Simulation summary

At the r2SCAN level, Ge diffusing interstitially in RuSi (space group Pm-3m) shows a magnetic moment of Ge in the lowest-energy state of 0 μB, a ΔV_rel (ground state) of 27.1 Å3, a closest Ge-Ru contact in the lowest-energy structure of 2.58 Å and a closest Ge-Si contact in the lowest-energy structure of 2.73 Å.